First-principles data

GGA-PBEsol gives a 2D sheet of Sb3GaSe2S2Te2 (remark: doubtful: the cell and its end members may not have kept one structure) a ΔE_mix vs. isostructural 2D Sb3GaSe4Te2 and 2D Sb3GaS4Te2 of 12.11 meV/atom.